Within DFT (r2SCAN), orthorhombic LuY3Cu4Mg12S20 [No. 25] is found to have a volume of 18.2 Å^3/atom.
The (010) surface of orthorhombic Mn5GaN2 [No. 65] was studied in DFT (r2SCAN), where its surface energy γ equals 1.07 J m-2.
Within hybrid DFT (HSE06), tetragonal GeSi9 [No. 82] is found to have a theoretical lowest direct bandgap of 1.81 eV, a theoretical band gap with SOC of 1.09 eV, a density ρ of 2.65 g/cm^3 and an energy relative to competing phases of 5 meV per atom.
Within the filling of voids (the only filling that fitted), rhombohedral HfTa2C2 [No. 166] (element: Cu) is found to have an incorporated Cu content x (atoms/f.u.) of 1.
Within hybrid DFT (HSE06), orthorhombic Li3AlGeSe5 [No. 33] is found to have a theoretical lowest direct bandgap of 3.04 eV and a theoretical band gap with SOC of 2.77 eV.
Within r2SCAN+U, rhombohedral FeCrO3 [No. 155] is found to have a formation energy per atom of -2.02 eV atom⁻¹.
The (110) surface of orthorhombic Cu2ThTi2O7 [No. 58] was studied in DFT (r2SCAN), where its surface energy γ equals 1.08 J m-2.
Within DFT (PBEsol), tetragonal Y2Mg11Si [No. 129] is found to have a magnetization M of 0.00 μ_B/atom.
Within DFT (r2SCAN), tetragonal TiSi [No. 141] (elements: metals) is found to have a lowest antisite pair formation energy of 4.66 eV.
tetragonal Hf3TiPoTe [No. 99] was studied in DFT-LDA, where its bulk elastic modulus equals 60 GPa.
tetragonal PbBiAl2O5F [No. 83] was studied in hybrid DFT (HSE06), where its theoretical lowest direct bandgap equals 3.01 eV.
Within DFT (r2SCAN), ScHfZr2N4 [R-3m] is found to have a magnetization M of 0.00 μ_B/atom.
hexagonal HgWSe2 [No. 187] was studied in r2SCAN+rVV10, where its bulk elastic modulus equals 44 GPa.
Within DFT (r2SCAN), tetragonal Ti2CO [No. 123] is found to have a γ (most stable face and termination) of 1.37 J m-2 and a work function of the most stable termination of the lowest-energy surface of 3.19 eV.
Cu3RuO6 [R-3] was studied in DFT (r2SCAN), where its volume equals 10.1 Å^3/atom.
CuCo2O3(OH) [P21/m] was studied in DFT (r2SCAN), where its density ρ equals 5.84 g/cm^3, its energy relative to competing phases equals -2 meV per atom and its crystal binding energy relative to isolated atoms equals 4.56 eV atom⁻¹.